DFT results

| formula | case | method | remark | result |
|---|---|---|---|---|
| amorphous mixed oxide of indium, gallium and zinc in the atomic proportions 2:1:3 | O atom (neighbours Ga at 1.84 Å (which has 4 O), Zn at 1.87 Å (4 O), In at 2.19 Å (6 O); 2.65 Å from the defect) at an O vacancy (charge +2; the missing O was bonded to 2 In and 1 Zn; nearest metals In at 2.3 Å, In at 2.5 Å, Zn at 2.8 Å, Ga at 2.9 Å and Ga at 3.0 Å), 1 eV broadening, energy scale calibrated to ZnO's measured peak | r2SCAN with half a core hole | such values missed their lab check; a learned potential made the glass | oxygen K-edge photoabsorption onset (defined by σ reaching 0.25 Mb) 531.81 eV; center of mass of the O K-edge XAS spectrum between 528 and 548 eV 538.77 eV; O K-edge NEXAFS peak position (1st of 3) 534.2 eV; energy of the 2nd of 3 peaks in the O K-edge XANES 536.6 eV; energy position of peak 3 of 3 in the O K-edge absorption spectrum 544.9 eV |
| non-crystalline InGaZnO4 formed by cooling at 270 kelvin per picosecond | O atom (neighbours Ga at 1.83 Å (which has 5 O), Ga at 1.89 Å (5 O), In at 2.13 Å (5 O)), defect-free, quenched sample 5, rearranged to a lower form, 1 eV broadening, energy scale calibrated to ZnO's measured peak | r2SCAN with half a core hole | such values missed their lab check; a learned potential made the glass | oxygen K-edge photoabsorption onset (defined by σ reaching 0.25 Mb) 532.38 eV; center of mass of the O K-edge XAS spectrum between 528 and 548 eV 539.53 eV; O K-edge NEXAFS peak position (1st of 2) 535.0 eV; energy of the 2nd of 2 peaks in the O K-edge XANES 539.8 eV |